Computed values

Compound	Functional	Remark	Smallest bond length between Al of the adsorbate and Co of the surface [Å]	Minimum Al-Al bond length between adsorbate and surface [Å]	Smallest bond length between C of the adsorbate and Co of the surface [Å]	Smallest bond length between C of the adsorbate and Al of the surface [Å]	Smallest bond length between H of the adsorbate and Co of the surface [Å]	Longest C-C bond length in the adsorbate [Å]
AlH(EtCp) adsorbed on Al/Co-terminated CoAl(110)	rev-vdW-DF2	some starts fell apart, so it may be short-lived	2.29	2.52	2.07	2.51	1.55	1.54